{"formula": "Ca1 I1 O6 Y1", "sg": "No. 163", "xc": "r2SCAN", "electron density-of-states effective mass [m0]": 0.75, "effective density of states at the conduction band edge at 300 K [cm⁻³]": 1.6e+19, "ΔE to next CB [eV]": 0.38, "hole eff. mass [m0]": 6.3, "valence band DOS mass [m0]": 18, "effective density of states at the valence band edge at 300 K [cm⁻³]": 2e+21}
{"formula": "C12H17IO3", "sg": "No. 4", "xc": "r2SCAN+rVV10", "electron density-of-states effective mass [m0]": 4.0, "effective density of states at the conduction band edge at 300 K [cm⁻³]": 2e+20, "ΔE to next CB [eV]": 0.15, "hole eff. mass [m0]": 3.1, "valence band DOS mass [m0]": 2.8, "effective density of states at the valence band edge at 300 K [cm⁻³]": 1.2e+20}